Calculated properties

magnesium oxide in Fm3̄m, magnesium–oxygen divacancy, spin-1/2 center with net charge -1 and nearly C4v symmetry; PBEsol on HSE06 geometries; integrated spin density summed over all Mg sites: 0.74 electrons; integrated spin density summed over all O sites: 0.25 electrons